Task: estimate the DFT-r2SCAN result for a Mn2FeGa3(103) slab in P4/mmm, no. 123.
Answer: γ_surf 1.12 J/m2

Q: What does r²SCAN+rVV10 give for the (110) surface of Cs2TeS4 in C2/m?
A: The γ_surf is 0.26 J/m2.

Task: estimate the r²SCAN+rVV10 result for a MgAl10O16(10-14) slab in R3m, no. 160 (remark: may be polar).
Answer: γ_surf 2.08 J/m2

Q: What does DFT-r2SCAN give for the (111) surface of Cu2CdSiTeS3 in Cm?
A: The γ_surf is 0.41 J/m2.